Computed values

When orthorhombic AlBN₂ (No. 26) (-0.5% biaxial strain in the (001) plane) is calculated with r2SCANh, the calculated smallest direct gap is 6.084 eV.

When cubic Cs₂HgTe (No. 225) is calculated with DFT-PBEsol, the calculated smallest direct gap is 1.967 eV.